Computed values

LDA predicts that the (010) Sc₃As₂ surface in #62 (slab thickness = 7.7 Å) has an average DOS within approximately ±0.2 eV of the Fermi level of 0.977 states/eV per atom.

rVV10 gives an ultrathin sheet of VSiTe in #129 (1-layer slab) an average DOS within approximately ±0.2 eV of the Fermi level of 0.676 states/eV per atom.

HSE06 predicts that Sn-site Si (Si_Sn) in Sr₃Sn₂O₇ in #63 (25% Si doping) has a calculated widest gap in the density of states around E_F of 4.131 eV and a calculated energy gap between occupied and unoccupied states of 4.131 eV.

optB88-vdW predicts that Ba₃Ag₂ in #148 has an average DOS within approximately ±0.4 eV of the Fermi level of 0.881 states/eV per atom.

r²SCAN predicts that Sc substituting for Ti in Heusler TiCo2Al in Fm-3m (1 in 8) has an average DOS within approximately ±0.4 eV of the Fermi level of 0.367 states/eV per atom, an electron spin polarization in an energy window around E_F of 79.76 %, a M_tot per cell of 7 μB and a largest single-site spin moment (m_max) of 0.772 μB.

PBEsol+U predicts that Ni-site Sb (Sb_Ni) in 2H-BaNiO₃ in #194 (substituted fraction x = 1/12) has a M_tot per cell of 0.991 μB and a largest single-site spin moment (m_max) of 0.831 μB.

PBEsol+DMFT gives the (110) surface of HfRhCoGa in F-43m (4.3 Å film) a largest persistent d-electron local moment in the paramagnet of 0.147 μB, a largest equal-time local magnetic moment of any d shell of 1.424 μB and a QP mass enhancement of 1.246.

r²SCAN predicts that Sn substituting for Ge (site 2 of 3) in La2Pd3ZnGe4 in C222 (1 in 12) has an average DOS within approximately ±0.4 eV of the Fermi level of 0.390 states/eV per atom.

OFR2 predicts that VAgAl2 in P4/mmm has an average DOS within approximately ±0.4 eV of the Fermi level of 0.448 states/eV per atom.

PBEsol gives a neutral vacancy on the N sublattice (V_N) (site 1 of 3) in Al₄N₃P in #156 (32-atom supercell, elemental reference states) an E_form of 5.3 eV.

BLYP gives an ultrathin sheet of SnSe a CBM depth below vacuum of 3.0 eV.

r²SCAN gives Ge substituting for As in Cu3AsS4 in I-42m (1 in 4) an average DOS within approximately ±0.4 eV of the Fermi level of 0.315 states/eV per atom.